Calculated properties

loss of one H atom from adsorbed CHCHC to the Ir(211) surface, leaving CCHC* and H* by RPBE//rev-vdW-DF2 (remark: not checked against measurements) -> ΔE_rxn (species adsorbed separately) 0.43 eV
bond scission in SiH₂OH* yielding SiHOH* + H* on hexagonal MoSi₂(10-11) terminated by Si atoms by r²SCAN+rVV10//rev-vdW-DF2 (remark: not checked against measurements; the surface itself rearranges) -> ΔE_rxn (species adsorbed separately) -0.42 eV
amorphous SiO₂ surface with an OH density of 4.1 nm⁻², reaction O-[C4H12NSi]* + MoO2Br2 → O-MoOBr2(O[C4H12NSi])* at a full inhibitor layer of bis(dimethylamino)dimethylsilane (bound by SiMe2(NMe2)2 + H* → SiC4H12N* + C2H7N; 2.1 per nm²), less one molecule per cell,, 1.45 nm² cell by optB88-vdW//r²SCAN+rVV10 (remark: not checked against measurements; one patch of a glass that a learned potential made; the reference layer relaxed to a lower form; the slab has a lower form) -> ΔEr for forming the adsorbed products from the non-interacting reactants -0.63 eV
Langmuir–Hinshelwood step CH* + O* → C* + OH* on Mo(321) by rev-vdW-DF2 (remark: not checked against measurements) -> ΔE_rxn (species adsorbed separately) 0.60 eV
SiCl₂OC(CH₃)(CHC(CH₃)(O))_ads → acac_ads + SiCl₂_ads on IrSi(011) (Si termination, b < a < c), acac: acetylacetonate by rev-vdW-DF2 (remark: not checked against measurements) -> ΔE_rxn (species adsorbed separately) -0.20 eV
reaction TiCl4* + SiH3* → TiCl3* + SiH3Cl* on Si-terminated C49-TiSi2(021) (axes a < c < b) by RPBE//rev-vdW-DF2 (remark: this method puts whole depositions too far uphill; the surface itself rearranges) -> ΔE_rxn (species adsorbed separately) 0.68 eV
surface reaction CH₃* + O* ⟶ CH₂* + OH* on the Ru(10-11) slab by optB88-vdW//rev-vdW-DF2 (remark: not checked against measurements) -> ΔE_rxn (species adsorbed separately) 0.34 eV
surface reaction cyclo[CH₂CH₂CHCHCH](ads) → CpH(ads) + H(ads) on Ni/Si-terminated NiSi(111) by rev-vdW-DF2 (remark: not checked against measurements) -> ΔE_rxn (species adsorbed separately) 0.32 eV
dissociation of Al(CH₃CH(CH₂)CH₃)(CH₃)* into Al(CH₃)* and CH₃CH(CH₂)CH₃* on Al-terminated Al₃Ta(110) by RPBE//rev-vdW-DF2 (remark: this method puts whole depositions too far uphill) -> ΔE_rxn (species adsorbed separately) 0.07 eV
clean (111) facet of Cu, reaction [C2H3O2]* + Zr(NMe2)4 → NMe2* + [C2H3O2]Zr(NMe2)3* (Zr(NMe2)4 = tetrakis(dimethylamido)zirconium) at a full inhibitor layer of acetic acid (bound by AcOH → C2H3O2* + ½ H2; 6.7 per nm²), less one molecule per cell,, 1.48 nm² cell by rev-vdW-DF2//r²SCAN+rVV10 (remark: not checked against measurements) -> ΔEr for forming the adsorbed products from the non-interacting reactants -0.74 eV
the reaction Zn(C2H5)(hfac)* → Zn(hfac)* + C2H5* on Rh(111), hfac: hexafluoroacetylacetonate by rev-vdW-DF2 (remark: this method puts whole depositions too far uphill) -> ΔE_rxn (species adsorbed separately) -0.10 eV
SiCO glass without hydrogen (carbon content 9 at.%, represented by Si₄₂C₁₀O₆₄), reaction Si-C + H2O → Si-OH + H-C of one molecule with one Si-C bond, lowest found in a search over such bonds by r²SCAN+rVV10 (remark: this method missed its lab check on reaction energies; the glass is a bond-switching model) -> reaction energy relative to the gas-phase molecule and the pristine glass (negative = exothermic) -2.11 eV
reaction Ti(CH3CH(CH2)CH3)I3* + H* → TiI3* + CH3CH(CH3)CH3* on Al-terminated γ-TiAl(110) by rev-vdW-DF2 (remark: this method puts whole depositions too far uphill) -> ΔE_rxn (species adsorbed separately) -0.18 eV
Ti(NH₂)I₂(ads) → Ti(NH₂)I(ads) + I(ads) on TiN(100) with mixed N/Ti termination by RPBE//rev-vdW-DF2 (remark: this method puts whole depositions too far uphill) -> ΔE_rxn (species adsorbed separately) 0.46 eV
amorphous TiO₂ surface with an OH density of 4.1 nm⁻², reaction O-[C6H11]* + MoO2Cl2 → O-MoOCl2(O[C6H11])* at a full inhibitor layer of 3-hexyne (bound by hexyne + H* → C6H11*; 2.7 per nm²), 1.46 nm² cell by r²SCAN+rVV10 (remark: not checked against measurements; one patch of a glass that a learned potential made) -> ΔEr for forming the adsorbed products from the non-interacting reactants -0.59 eV
CH₃CH₂CH₃_ads → CH₃CH₂CH₂_ads + H_ads on silicon-terminated NbSi₂(10-12) by optB88-vdW//rev-vdW-DF2 (remark: not checked against measurements) -> ΔE_rxn (species adsorbed separately) -0.30 eV
SiICH₂CHCH₂(ads) → CH₂CHCH₂(ads) + SiI(ads) on PtSi(011) with Si termination, axes b < a < c by r²SCAN+rVV10//rev-vdW-DF2 (remark: not checked against measurements) -> ΔE_rxn (species adsorbed separately) 0.25 eV
a-SiOCN (11 at.% H, Si₄₀O₄₀N₁₈C₁₀H₁₄ supercell), reaction Si-C + H2 → Si-H + H-C of one molecule with one Si-C bond, mean over 3 typical bonds by r²SCAN on r²SCAN+rVV10 geometries (remark: the same calculation in r2SCAN+rVV10 missed its lab check on reaction energies; the glass is a bond-switching model) -> reaction energy relative to the gas-phase molecule and the pristine glass (negative = exothermic) 1.25 eV
Si0.5Ge0.5(100)-(2×1), with one H on each dimer atom, etch step (*Si)2(*SiH)GeH + H(g) → (*Si)(*SiH)GeH2 + *Si• (H• breaking the Ge-Si back bond, from the Ge side), at a site where one Ge atom starts bonded to H at 1.54, Si at 2.40, Si at 2.41, Si at 2.44 Å, 1.22 nm² cell by RPBE//r²SCAN+rVV10 (remark: not checked against measurements; one random arrangement of the alloy) -> reaction energy ΔEr from the isolated reactants to the product -0.78 eV
wurtzite-structure (B4) CoO(0001) with 5.7 bridging OH per nm², standing in for the native oxide of cobalt, reaction Ru(dmbd)(CO)3 → Ru(dmbd)(CO)2* + CO (Ru(dmbd)(CO)3 = tricarbonyl(2,3-dimethylbutadiene)ruthenium), 1.40 nm² cell by rev-vdW-DF2//r²SCAN+rVV10 (remark: not checked against measurements; this method nearly closes the oxide's gap) -> ΔEr for forming the adsorbed products from the non-interacting reactants -0.22 eV, ΔE_rxn (separated reactants → separated products) 0.17 eV, desorption energy E_des of the gas-phase product 0.39 eV
RhF₆* dissociation to RhF₅* + F* on Si-terminated RhSi(011), a MnP-type structure indexed with b < a < c by RPBE//rev-vdW-DF2 (remark: this method puts whole depositions too far uphill) -> ΔE_rxn (species adsorbed separately) -2.40 eV
amorphous Si₃N₄ network, reaction Si-N + H2S → Si-SH + H-N of one molecule with one Si-N bond, at one 1.74 Å bond picked as typical, with the attacked Si bonded to 4 N, and the leaving N to 3 Si at angles of 109° and 130° to the bond by r²SCAN on r²SCAN+rVV10 geometries (remark: the same calculation in r2SCAN+rVV10 missed its lab check on reaction energies; a learned potential made the glass; other bonds change too; the attacked bond doesn't fully break) -> reaction energy relative to the gas-phase molecule and the pristine glass (negative = exothermic) 3.14 eV
fragmentation of the Si(CH₃)₂(OC(CH₃)(CHC(CH₃)(O))) adsorbate into surface-bound Si(CH₃)(OC(CH₃)(CHC(CH₃)(O))) and CH₃ species on the nickel (111) surface by RPBE//rev-vdW-DF2 (remark: not checked against measurements) -> ΔE_rxn (species adsorbed separately) 0.02 eV
splitting of Ru(CH₃)F₄* into RuF₄* and CH₃* on the RuAl(100) surface with aluminum as the outermost layer by rev-vdW-DF2 (remark: this method puts whole depositions too far uphill) -> ΔE_rxn (species adsorbed separately) -0.28 eV